Calculated properties

reaction Al(dmap)Cl2* → AlCl2* + dmap* on Al/Cu-terminated θ-CuAl2(101), dmap: 1-dimethylamino-2-propoxide; r²SCAN+rVV10//rev-vdW-DF2 (remark: the same calculation in rev-vdW-DF2 missed its lab check); forward activation barrier from the adsorbed reactant: 1.55 eV; ETS − E(gas-phase reactant): -0.40 eV
dissociation of adsorbed SiH3Cl into adsorbed SiH2Cl and H on O-covered, Si-terminated tetragonal WSi2(112) (12.9 O nm⁻²), lateral cell area: 1.24 nm²; RPBE//rev-vdW-DF2 (remark: the surface itself rearranges; it may split as it lands; may include a further rebuilding of the surface; the reactant is unbound in this method, so this means little); forward activation barrier from the adsorbed reactant: 1.51 eV
reaction Co(tmeda)Cl2* → Co(CH3N(CH3)CH2CHN(CH3)CH3)Cl2* + H* on Si-terminated CoSi2(111) precovered with 5.4 CH3 per nm², 1.49 nm² cell, tmeda: tetramethylethylenediamine; rev-vdW-DF2 (remark: this method missed its lab check on clean surfaces' barriers; the surface itself rearranges; only an estimate, as no saddle converged); forward activation barrier from the adsorbed reactant: 1.02 eV
surface step Mo(C6H6)2* → Mo(C6H6)* + C6H6* on Si-terminated tetragonal MoSi2(112) with a preadsorbed Si coverage of 15.7 nm⁻², lateral cell area: 1.65 nm²; r²SCAN+rVV10//rev-vdW-DF2 (remark: the same calculation in rev-vdW-DF2 missed its lab check on clean surfaces' barriers; the search may have missed a lower arrangement of the layer; the layer is metastable; the path may rise further; only an estimate, as no saddle converged); forward activation barrier from the adsorbed reactant: 0.35 eV; ETS − E(gas-phase reactant): -0.83 eV